DFT results

r2SCAN meta-GGA gives Gd1 O6 Ta1 Ti1 (space group P21/c) a crystal density of 7.42 g/cc, an energy above the convex hull of competing phases of 8 meV/atom and an atomisation energy per atom of 7.20 eV atom⁻¹.
r2SCAN meta-GGA predicts that Ti16Ru15Cu (space group Fm-3m) has a crystal density of 8.44 g/cc, an energy above the convex hull of competing phases of 13 meV/atom, an atomisation energy per atom of 6.20 eV atom⁻¹ and a N(EF) of 0.32 per eV per atom.